At the r2SCAN ΔSCF on r2SCAN+rVV10 geometries level, an F atom (bonded to Si of the surface; the lower in binding energy of 2 such) of reacted F2 (split into 2 × F (on Si)) on Si₃N₄ (amorphous, 4.3 NH₂ + 4.3 NH per nm²) (adsorbed at a surface density of 0.86 × 10¹⁴ per cm²) (remark: not checked against measurements; one small patch, and a learned potential made the glass; the surface is metastable, as it has a lower form; other products may be lower) shows a F 1s XPS chemical shift referenced to the F-bonded F atom of gas-phase F₂ of -7.12 eV, an initial-state contribution to the F 1s core-level shift relative to F bonded to F in gas-phase F₂ of -4.77 eV and a final-state contribution to the F 1s core-level shift relative to F bonded to F in gas-phase F₂ of -2.35 eV.